Simulation summary

Formula	Space group	System	Method	Remark	Result
TiNbW2Al12	Pmmm	neutral Nb(W) center, 32-atom supercell, referenced to the pure elements	PET-OMat-S (machine-learned potential)	-	E_f -1.08 eV
ordered Hf0.5Ti0.5NbO4	Cmm2	(0 1 0) surface, 10.1 Å thick layer	r2SCAN+D3(BJ)	doubtful: it includes the strain energy of another functional's geometry	γ_surf 1.10 J m⁻²
Ta3NbRu5Co	Cm	-	GAM	doubtful: it includes the strain energy of another functional's geometry	E_f -0.22 eV atom⁻¹
TaRhP	P31m	neutral Rh(P) center (9-fold site), 27-atom supercell, referenced to the pure elements	PET-MAD-S 1.6 (machine-learned potential)	-	E_f 1.52 eV
Fe3CoNi	P4mm	(1 1 0) surface, 5.2 Å thick layer	DFT (r2SCAN)	-	work function Φ 4.62 eV
CeCu2Si2	I4/mmm	(1 0 0) surface, 6.0 Å thick layer	HISS	doubtful: it includes the strain energy of another functional's geometry	γ_surf 1.85 J m⁻²
Hf3TaN4	Pmm2	Zr substituting for Hf (site 2 of 3), 1 in 12	hybrid DFT (HSE06)	-	density of electronic states g(E) within roughly 0.4 eV on either side of the Fermi level 0.265 states/eV per atom
1T-niobium disulfide	-	As(S) center, sublattice concentration 1/18	HSE06+D3(BJ)	doubtful: the cells may differ in a second way, such as a distortion that only some of them made, so their differences needn't come from the stated change	density of electronic states g(E) within roughly 0.4 eV on either side of the Fermi level 0.297 states/eV per atom
Cd5Zn2S7	Cm	-	DFT-LDA	-	computed largest energy gap near the Fermi level 0.949 eV; computed energy gap between occupied and unoccupied states 0.949 eV
BeZnI4	C2	Se substituting for I, 1 in 24	HSE06+D3	-	computed largest energy gap near the Fermi level 2.306 eV; computed energy gap between occupied and unoccupied states 1.767 eV; cell spin magnetic moment 1 Bohr magnetons; maximum local spin moment 0.501 Bohr magnetons
Zr4Ag	I4/mmm	(0 0 1) surface, 10.6 Å thick layer	hybrid DFT (HSE06)	-	density of electronic states g(E) within roughly 0.2 eV on either side of the Fermi level 0.829 states/eV per atom
RuIr3	P63/mmc	Cr(Ru) center, sublattice concentration 1/6	r2SCAN+rVV10	doubtful: a missing or small moment may come from starting with too little spin, or none	substitutional energy -0.65 eV
CaIn3Bi2	C2/c	(1 0 0) surface, 10.6 Å thick layer	DFT (r2SCAN)	doubtful	density of electronic states g(E) within roughly 0.2 eV on either side of the Fermi level 0.405 states/eV per atom
Zr3Mo3N4	R32	neutral H(i) center, cell size N_atoms = 40	DFT (PBEsol)	-	density of electronic states g(E) within roughly 0.4 eV on either side of the Fermi level 0.505 states/eV per atom
Ru4Ir4Co	I4/mmm	neutral Co(Ru) center, cell size N_atoms = 27	SG4	-	density of electronic states g(E) within roughly 0.4 eV on either side of the Fermi level 1.045 states/eV per atom
La3BiS2	P-3m1	(11-20) surface, 8.6 Å thick layer	r2SCAN+SOC	doubtful: it includes the strain energy of another functional's geometry	γ_surf 0.94 J m⁻²